When a surface Hf atom (bonded to 6 O, and to O of the adsorbate; 1.3 Å below the adsorbate-free surface's top heavy atom) beside intact adsorbed H2O on clean m-HfO2(-111) (adsorption density 0.76 nm⁻²) is calculated with PBEsol ΔSCF on r²SCAN+rVV10 geometries (remark: its lab check passed, but had no case like this; its calibration, in a metal, may not carry over; at best metastable, as a reacted form is lower; less sure for a transition metal in a compound), the Hf 4f7/2 XPS peak position on a binding-energy scale zeroed at the adsorbate-free surface's vacuum level and calibrated with one measured line is 21.32 eV.